{"formula": "Lu1 Na1 Se2", "sg": "R-3m, #166", "xc": "r2SCAN + SOC", "valence-band spin-orbit splitting Δ_SO [eV]": 0.43, "VB spin splitting [meV]": 0.00, "valence-band spin-splitting coefficient α [eV Å]": 0.00, "spin splitting Δ_CB [meV]": 0.00, "spin-splitting parameter α of the conduction band [eV Å]": 0.00}
{"formula": "As2 Hg1 Sr2", "sg": "Cmc21, #36", "xc": "r2SCAN + SOC", "valence-band spin-orbit splitting Δ_SO [eV]": 0.23, "VB spin splitting [meV]": 0.00, "valence-band spin-splitting coefficient α [eV Å]": 0.32, "spin splitting Δ_CB [meV]": 0.00, "spin-splitting parameter α of the conduction band [eV Å]": 0.31}
{"formula": "Al1 La3 Se7 Zn1", "sg": "P63, #173", "xc": "r2SCAN + SOC", "valence-band spin-orbit splitting Δ_SO [eV]": 0.42, "VB spin splitting [meV]": 12, "valence-band spin-splitting coefficient α [eV Å]": 0.23, "spin splitting Δ_CB [meV]": 2}
{"formula": "zinc-blende CdS", "sg": "F-43m, #216", "xc": "r2SCAN + SOC", "valence-band spin-orbit splitting Δ_SO [eV]": 0.042, "VB spin splitting [meV]": 1, "spin splitting Δ_CB [meV]": 0.00}
{"formula": "Be1 Hg3 Se4", "sg": "I-42m, #121", "xc": "r2SCAN + SOC", "valence-band spin-orbit splitting Δ_SO [eV]": 0.29, "VB spin splitting [meV]": 0.00, "valence-band spin-splitting coefficient α [eV Å]": 0.11, "spin splitting Δ_CB [meV]": 1, "spin-splitting parameter α of the conduction band [eV Å]": 0.22}
{"formula": "Br6 Fr2 Se1", "sg": "Fm-3m, #225", "xc": "r2SCAN + SOC", "valence-band spin-orbit splitting Δ_SO [eV]": 0.25, "VB spin splitting [meV]": 0.00, "valence-band spin-splitting coefficient α [eV Å]": 0.00, "spin splitting Δ_CB [meV]": 0.00, "spin-splitting parameter α of the conduction band [eV Å]": 0.00}
{"formula": "Ag3NbSe4", "sg": "P-43m", "xc": "r2SCAN + SOC", "valence-band spin-orbit splitting Δ_SO [eV]": 0.065, "VB spin splitting [meV]": 0.00, "spin splitting Δ_CB [meV]": 0.00}
{"formula": "Ag1 Al2 Na1 Te4", "sg": "I-4, #82", "xc": "r2SCAN + SOC", "valence-band spin-orbit splitting Δ_SO [eV]": 0.71, "VB spin splitting [meV]": 33, "valence-band spin-splitting coefficient α [eV Å]": 0.40, "spin splitting Δ_CB [meV]": 0.00}
{"formula": "H1 Rb3 Se1", "sg": "Pm-3m, #221", "xc": "r2SCAN + SOC", "valence-band spin-orbit splitting Δ_SO [eV]": 0.31, "VB spin splitting [meV]": 0.00, "valence-band spin-splitting coefficient α [eV Å]": 0.00, "spin splitting Δ_CB [meV]": 0.00, "spin-splitting parameter α of the conduction band [eV Å]": 0.00}
{"formula": "half-Heusler LiAlSn", "sg": "F-43m, #216", "xc": "r2SCAN + SOC", "valence-band spin-orbit splitting Δ_SO [eV]": 0.50, "VB spin splitting [meV]": 0.00, "spin splitting Δ_CB [meV]": 0.00}
{"formula": "F6 Fr3 La1", "sg": "C2/m, #12", "xc": "r2SCAN + SOC", "valence-band spin-orbit splitting Δ_SO [eV]": 0.51, "VB spin splitting [meV]": 0.00, "valence-band spin-splitting coefficient α [eV Å]": 0.00, "spin splitting Δ_CB [meV]": 0.00, "spin-splitting parameter α of the conduction band [eV Å]": 0.00}
{"formula": "Cl6 Rb2 Sn1", "sg": "Fm-3m, #225", "xc": "r2SCAN + SOC", "valence-band spin-orbit splitting Δ_SO [eV]": 0.069, "VB spin splitting [meV]": 0.00, "valence-band spin-splitting coefficient α [eV Å]": 0.00, "spin splitting Δ_CB [meV]": 0.00, "spin-splitting parameter α of the conduction band [eV Å]": 0.00}
{"formula": "LiCa2ScSe4", "sg": "P2/m", "xc": "r2SCAN + SOC", "valence-band spin-orbit splitting Δ_SO [eV]": 0.40, "VB spin splitting [meV]": 0.00, "valence-band spin-splitting coefficient α [eV Å]": 0.00, "spin splitting Δ_CB [meV]": 0.00, "spin-splitting parameter α of the conduction band [eV Å]": 0.00}
{"formula": "Ba2 Sb2 Zn1", "sg": "Cmc21, #36", "xc": "r2SCAN + SOC", "valence-band spin-orbit splitting Δ_SO [eV]": 0.46, "VB spin splitting [meV]": 15, "valence-band spin-splitting coefficient α [eV Å]": 0.51, "spin splitting Δ_CB [meV]": 12, "spin-splitting parameter α of the conduction band [eV Å]": 0.41}
{"formula": "NaInGeSe4", "sg": "I-4", "xc": "r2SCAN + SOC", "valence-band spin-orbit splitting Δ_SO [eV]": 0.37, "VB spin splitting [meV]": 49, "valence-band spin-splitting coefficient α [eV Å]": 0.36, "spin splitting Δ_CB [meV]": 0.00}
{"formula": "Tl2ZnSe4", "sg": "I-4", "xc": "r2SCAN + SOC", "valence-band spin-orbit splitting Δ_SO [eV]": 0.35, "VB spin splitting [meV]": 0.00, "valence-band spin-splitting coefficient α [eV Å]": 0.34, "spin splitting Δ_CB [meV]": 0.00, "spin-splitting parameter α of the conduction band [eV Å]": 0.36}
{"formula": "As2 Ca1 Sr1 Zn1", "sg": "Cmc21, #36", "xc": "r2SCAN + SOC", "valence-band spin-orbit splitting Δ_SO [eV]": 0.26, "VB spin splitting [meV]": 7, "valence-band spin-splitting coefficient α [eV Å]": 0.32, "spin splitting Δ_CB [meV]": 0.00, "spin-splitting parameter α of the conduction band [eV Å]": 0.05}
{"formula": "Ba3 S1 Se2", "sg": "Immm, #71", "xc": "r2SCAN + SOC", "valence-band spin-orbit splitting Δ_SO [eV]": 0.34, "VB spin splitting [meV]": 0.00, "valence-band spin-splitting coefficient α [eV Å]": 0.00, "spin splitting Δ_CB [meV]": 0.00, "spin-splitting parameter α of the conduction band [eV Å]": 0.00}
{"formula": "half-Heusler HfPdSn", "xc": "r2SCAN + SOC", "valence-band spin-orbit splitting Δ_SO [eV]": 0.001, "VB spin splitting [meV]": 37, "spin splitting Δ_CB [meV]": 0.00, "spin-splitting parameter α of the conduction band [eV Å]": 0.06}
{"formula": "Ag4 Br1 Cl2 I1", "sg": "I-4, #82", "xc": "r2SCAN + SOC", "valence-band spin-orbit splitting Δ_SO [eV]": 0.15, "VB spin splitting [meV]": 0.00, "valence-band spin-splitting coefficient α [eV Å]": 0.09, "spin splitting Δ_CB [meV]": 0.00}
{"formula": "zinc-blende BePo", "sg": "F-43m", "xc": "r2SCAN + SOC", "valence-band spin-orbit splitting Δ_SO [eV]": 2.88, "VB spin splitting [meV]": 0.00, "spin splitting Δ_CB [meV]": 0.00}
{"formula": "Li3Sc3HfSe8", "sg": "R-3m", "xc": "r2SCAN + SOC", "valence-band spin-orbit splitting Δ_SO [eV]": 0.46, "VB spin splitting [meV]": 0.00, "valence-band spin-splitting coefficient α [eV Å]": 0.00, "spin-orbit split-off energy of the conduction band [eV]": 0.059, "spin splitting Δ_CB [meV]": 0.00}
{"formula": "Ba1 F6 Rb1 Rh1", "sg": "F-43m, #216", "xc": "r2SCAN + SOC", "valence-band spin-orbit splitting Δ_SO [eV]": 0.23, "VB spin splitting [meV]": 0.00, "spin splitting Δ_CB [meV]": 0.00}
{"formula": "CuScSe2", "sg": "P2/m", "xc": "r2SCAN + SOC", "valence-band spin-orbit splitting Δ_SO [eV]": 0.25, "VB spin splitting [meV]": 0.00, "valence-band spin-splitting coefficient α [eV Å]": 0.00, "spin splitting Δ_CB [meV]": 0.00, "spin-splitting parameter α of the conduction band [eV Å]": 0.00}
{"formula": "Cu4ZrTe4", "sg": "I-42m", "xc": "r2SCAN + SOC", "valence-band spin-orbit splitting Δ_SO [eV]": 0.20, "VB spin splitting [meV]": 0.00, "spin splitting Δ_CB [meV]": 0.00, "spin-splitting parameter α of the conduction band [eV Å]": 0.06}
{"formula": "AcMg3P3", "sg": "R-3", "xc": "r2SCAN + SOC", "valence-band spin-orbit splitting Δ_SO [eV]": 0.11, "VB spin splitting [meV]": 0.00, "valence-band spin-splitting coefficient α [eV Å]": 0.00, "spin splitting Δ_CB [meV]": 0.00, "spin-splitting parameter α of the conduction band [eV Å]": 0.00}
{"formula": "chalcopyrite AgGaSe2", "sg": "I-42d, #122", "xc": "r2SCAN + SOC", "valence-band spin-orbit splitting Δ_SO [eV]": 0.22, "VB spin splitting [meV]": 26, "valence-band spin-splitting coefficient α [eV Å]": 0.39, "spin splitting Δ_CB [meV]": 0.00, "spin-splitting parameter α of the conduction band [eV Å]": 0.09}
{"formula": "Sc2 Se3", "sg": "C2/m, #12", "xc": "r2SCAN + SOC", "valence-band spin-orbit splitting Δ_SO [eV]": 0.44, "VB spin splitting [meV]": 0.00, "valence-band spin-splitting coefficient α [eV Å]": 0.00, "spin splitting Δ_CB [meV]": 0.00, "spin-splitting parameter α of the conduction band [eV Å]": 0.00}
{"formula": "defect chalcopyrite CdIn2Se4", "sg": "I-4", "xc": "r2SCAN + SOC", "valence-band spin-orbit splitting Δ_SO [eV]": 0.36, "VB spin splitting [meV]": 0.00, "spin splitting Δ_CB [meV]": 0.00, "spin-splitting parameter α of the conduction band [eV Å]": 0.06}
{"formula": "Pb1 Rb4 S12 U3", "sg": "Im-3m, #229", "xc": "r2SCAN + SOC", "valence-band spin-orbit splitting Δ_SO [eV]": 0.046, "VB spin splitting [meV]": 0.00, "valence-band spin-splitting coefficient α [eV Å]": 0.00, "spin splitting Δ_CB [meV]": 0.00, "spin-splitting parameter α of the conduction band [eV Å]": 0.00}
{"formula": "Be1 Sb2 Sn1", "sg": "I-42d, #122", "xc": "r2SCAN + SOC", "valence-band spin-orbit splitting Δ_SO [eV]": 0.66, "VB spin splitting [meV]": 5, "valence-band spin-splitting coefficient α [eV Å]": 0.48, "spin splitting Δ_CB [meV]": 5}
{"formula": "NaLa3GeS7", "sg": "P63", "xc": "r2SCAN + SOC", "valence-band spin-orbit splitting Δ_SO [eV]": 0.14, "VB spin splitting [meV]": 0.00, "valence-band spin-splitting coefficient α [eV Å]": 0.06, "spin splitting Δ_CB [meV]": 0.00}